Computed values

formula & space group & system & theory & remark & result \\
\hline
Zr3CoBi & P21/m & (010) surface, 7.9 Å film & r2SCAN+rVV10 & - & calculated E$_g$ 0.00 eV \\
FeTa$_2$O$_6$ (iron tantalum oxide) & C2/m, No. 12 & neutral missing Ta atom, 36-atom cell, from the pure elements & HSE & doubtful: it includes the strain energy of another functional's geometry & defect formation enthalpy ΔH$_f$ 9.92 eV \\
ZrSnS$_3$Se & P3m1, No. 156 & Sb on the Sn site (site 1 of 2), 1 in 6 & MACE-MPA-0+D3(BJ) (machine-learned potential) & - & substitution energy 0.83 eV \\
LaCu2Zn2 & I4/mmm & Pt substituting for Cu, 1 in 10 & r2SCAN+rVV10 & - & DOS within ~0.4 eV of E$_F$ 0.584 states/eV per atom \\
Rh-Ag-Zn compound Rh$_2$AgZn$_3$ & Cmmm, No. 65 & neutral antisite Ag on the Zn sublattice (14-fold site), 24-atom cell & DFT-LDA & - & DOS within ~0.4 eV of E$_F$ 0.265 states/eV per atom \\
L12 Pd$_3$Ag & - & (111)-oriented surface, 9.0 Å film & GGA-PBEsol & - & DOS within ~0.2 eV of E$_F$ 1.234 states/eV per atom \\
Sn$_2$Te$_2$Se & R$\bar{3}$m, No. 166 & - & DFT-LDA & - & cell volume per atom 28.3 A^3/atom \\
Mg2CdHgSe4 & P3m1 & Al substituting for Cd, 1 in 4 & HSE & doubtful: it includes the strain energy of another functional's geometry & substitution energy 0.42 eV \\
ordered RbCl$_{0.8}$I$_{0.2}$ & C2/m, No. 12 & (100)-oriented surface, 13.7 Å film & HSE & - & calculated E$_g$ 4.15 eV \\
Sc$_5$Ga$_2$Te (scandium gallium telluride) & Fmmm, No. 69 & Zn on the Ga site, 1 in 8 & AM05 & doubtful: it includes the strain energy of another functional's geometry & substitution energy 0.74 eV \\
ZrTi3Fe4 & P4/mmm & neutral Fe vacancy, 32-atom cell & GGA-PBEsol & - & DOS within ~0.4 eV of E$_F$ 0.509 states/eV per atom \\
Y2RuCo & - & (110) film, about 7 Å thick, with Fe for the outermost Co & PBEsol+DMFT & - & calculated E$_g$ 0.00 eV \\